Calculated properties

* low quartz (silicon dioxide), F_O–F_O pair, charge +1, spin 1/2, about C1 symmetry, nucleus: O with 2 Si at 1.60 to 1.63 Å, 1.6 Å from the atom with the most spin: DD-PBE0 on HSE06 geometries (remark: this charge is never the stable one) isotropic ¹⁷O hyperfine coupling a -48.3 MHz, axial ¹⁷O hyperfine coupling b (A∥ = a + 2b) -4.94 MHz, quadrupole coupling eQVzz/h of ¹⁷O -5.96 MHz, net spin on the atom (in its Voronoi cell) 0.031 electrons
* monoclinic hafnium dioxide, H_i–N_O pair, charge +1, spin 1/2, on the O site with 3 Hf at a mean 2.08 Å, about C1 symmetry, nucleus: O with 4 Hf at 2.15 to 2.29 Å, 2.57 Å from the atom with the most spin: PBEsol on HSE06 geometries (remark: this charge is never the stable one) isotropic ¹⁷O hyperfine coupling a -5.51 MHz, axial ¹⁷O hyperfine coupling b (A∥ = a + 2b) -7.23 MHz, quadrupole coupling eQVzz/h of ¹⁷O -0.54 MHz, net spin on the atom (in its Voronoi cell) 0.044 electrons
* alpha-aluminium oxide (R-3c), Fe_Al, charge 0, spin 5/2, about C3 symmetry, nucleus: O with 3 Al at 1.84 to 1.97 Å and 1 Fe at 1.92 Å, 1.92 Å from the atom with the most spin, mean of 3 alike: r2SCAN on HSE06 geometries (remark: in a test radical the isotropic part was over 25% off the all-electron value) isotropic ¹⁷O hyperfine coupling a -13.5 MHz, axial ¹⁷O hyperfine coupling b (A∥ = a + 2b) -2.68 MHz